Simulation summary

compound & symmetry & theory & formation energy per atom [eV atom⁻¹] \\
\hline
AgCuCdGeSe4 & I-4 & r2SCAN meta-GGA & -0.4 \\